Computed values

monoclinic La₈Sb₂Te₄SeS [C2/m, monoclinic] by SOGGA (remark: doubtful: it includes the strain energy of another functional's geometry) -> energy relative to the composition-weighted average of La₄SbTe₂Se and La₄SbTe₂S in their P2/m forms 0.442 meV/atom